## TiN(001)/m-HfO₂(010)/TiN(001) (+7.5 O/nm²), Hf atom (bonded to 7 O at 2.08 to 2.26 Å; 5.5 Å into the monoclinic HfO2(010) from the electrode's outer plane) in a stack
r2SCAN ΔSCF results
remark: atoms' shifts narrowly missed their lab check; one small model of the interface; the oxide's binding energies are probably too high
difference of the Hf 4f binding energy from that of gaseous HfF4 (the solid's counted from the Fermi level, and the gas's from the vacuum level): -8.47 eV